Computed values

- Al4InGaTe3Se3, two-dimensional (2D) nanosheet: GGA-PBEsol electron affinity 3.72 eV
- rhombohedral Ga2TeSe (space group R3m), two-dimensional (2D) nanosheet, 2-layer: HSE06@PBE (remark: doubtful) electron affinity 3.59 eV
- (11-20)-oriented wurtzite ZnSe surface (space group P6_3mc), 7.9 Å slab: PBE0@PBE electron affinity 3.01 eV [measured: ZnSe (cubic, F-43m): electron affinity 4.09 eV]
- (11-20)-oriented trigonal Sn2CGe surface (space group P3m1), 3.9 Å slab: GGA-PBEsol electron affinity 4.11 eV
- Pb3Sn2SSe4 (space group R3m), (11-20) surface, 4.2 Å film: r²SCAN electron affinity 3.24 eV
- (10-10)-oriented w-InN surface, 15.5 Å slab: GGA-PBE electron affinity 4.97 eV [measured: InN (P63mc): electron affinity 5.8 eV (approximate value)]
- (10-10)-oriented rhombohedral Pb4S3Se surface (space group R-3m), 3.7 Å slab: GGA-PBE electron affinity 3.56 eV
- (001)-oriented γ-LiAlO2 surface, 7.9 Å slab: PW91 electron affinity 2.63 eV
- wurtzite CdO (space group P63mc), (10-10) surface, 15.5 Å film: r²SCAN electron affinity 5.31 eV
- MoPBr, two-dimensional (2D) nanosheet: GGA-PBEsol (remark: doubtful) electron affinity 3.30 eV
- (11-20)-oriented delafossite AgInO2 surface (space group R-3m), 8.2 Å slab: GGA-PBEsol electron affinity 4.60 eV
- (110)-oriented rock-salt SrO surface, 5.4 Å slab: DFT-LDA electron affinity 2.16 eV [measured: SrO (Fm-3m): electron affinity 1 eV]
- ZrSe2, sheet: RPBE electron affinity 5.01 eV
- (100)-oriented tetragonal KLaTi2O6 surface (space group I-42m), 10.9 Å slab: GGA-PBEsol electron affinity 3.77 eV
- (100)-oriented monoclinic Sc2AlN3 surface (space group C2/m), 9.2 Å slab: GGA-PBE electron affinity 3.22 eV
- YScInN3, (010) thin film, roughly 7 angstroms thick, using the ordered phase's crystallographic axes, outermost yttrium atoms replaced by lutetium: GGA-PBE electron affinity 2.87 eV